Simulation summary

(010)-oriented 180° domain boundary in polar orthorhombic HfO₂, space group Pca2_1, with the tetragonal pattern reversed and the polar layers in register, which is locally Pbca; HSE06 on r2SCAN+rVV10 geometries (remark: not checked against measurements); domain wall energy per unit area -20.8 mJ/m²
(010)-oriented 180° domain boundary in polar orthorhombic Hf₀.₉₈₂Si₀.₀₁₈O₂, space group Pca2_1, inverted tetragonal order, polar layers lined up across the wall, wall region of Pbca type, single disorder realization, 168 sites; r2SCAN on r2SCAN+rVV10 geometries (remark: not checked against measurements); domain wall energy per unit area -21 mJ/m²
the 180° domain wall on (010) in polar orthorhombic (Pca21) Hf0.929Si0.071O2, with the tetragonal pattern reversed and the polar layers in register, which is locally Pbca, one random arrangement of 168 sites; PBEsol on r2SCAN+rVV10 geometries (remark: not checked against measurements); domain wall energy per unit area 7 mJ/m²
(110)-oriented 180° domain boundary in polar orthorhombic ZrO₂, space group Pca2_1, a twin that exchanges a and b, by the operation (b,a,-c); HSE06 on r2SCAN+rVV10 geometries (remark: not checked against measurements); domain wall energy per unit area 459.8 mJ/m²; Em of the whole wall for one step, with O retained in its cation tetrahedron 46.0 mJ/m²
180° polarization domain wall on (10-10) in wurtzite-structure CdSe, IDB* zigzag inversion domain boundary, -3% biaxial strain perpendicular to the c axis; HSE06 on r2SCAN+rVV10 geometries (remark: not checked against measurements; the cell's two walls may interact; the functionals may have ended in unlike forms of the wall); domain wall energy per unit area 116.9 mJ/m²